Calculated properties

Within PBEsol + non-self-consistent spin-orbit coupling on rescaled r2SCAN geometries, a free-standing 3.22 nm thick (010) film of ZrSi2 (space group Cmcm) (21 atomic layers, both faces Si-terminated and cut 2.14 Å above the next Zr layer) is found to have an electronic density of states at the Fermi energy, N(EF) of 0.357 states/(eV atom).
A freestanding 0.21 nm thick membrane with (100) surface orientation, made of W2N (ditungsten nitride) (space group No. 141) (1 atomic layer) was studied in PBEsol on rescaled r2SCAN geometries, where its electronic density of states at the Fermi energy, N(EF) equals 1.20 states/(eV atom).